## VRhGa2 (P4/mmm)
DFT (r2SCAN) results
theoretical density: 8.59 g/cm3
decomposition energy (negative if stable): 37 meV atom⁻¹
cohesive energy of the solid: 4.43 eV per atom
DOS(EF): 0.48 per eV per atom

## Hf3O4H4 (C2/m)
DFT (r2SCAN) results
theoretical density: 10.45 g/cm3
cohesive energy of the solid: 5.77 eV per atom

## Mg3Sb2As4 (P-3m1)
r2SCAN+rVV10 results
theoretical density: 4.87 g/cm3
decomposition energy (negative if stable): 42 meV atom⁻¹
cohesive energy of the solid: 2.99 eV per atom
DOS(EF): 0.11 per eV per atom

## Y2NiSnSe6 (P21/c)
r2SCAN+rVV10 results
theoretical density: 5.98 g/cm3
decomposition energy (negative if stable): 73 meV atom⁻¹
cohesive energy of the solid: 4.56 eV per atom